Computed values

r2SCAN on HSE06 geometries predicts that the complex formed by substitutional Y on the Al site and substitutional Y on the Al site in alpha-alumina [R-3c, no. 167] (defect charge +1, electron spin 1/2, point symmetry ~C1) has a spin population summed over all Al atoms of -0.01 electrons, a spin population summed over all O atoms of 1.01 electrons and a spin population summed over all Y atoms of 0.01 electrons.
DD-PBE0 on HSE06 geometries gives the complex formed by substitutional Mg on the Al site and substitutional Zr on the Al site in aluminum nitride (Q = -1, S = 1/2, point group ~Cs) a spin population summed over all Al atoms of 0.15 electrons, a spin population summed over all Mg atoms of 0.02 electrons, a spin population summed over all N atoms of 0.22 electrons and a spin population summed over all Zr atoms of 0.62 electrons.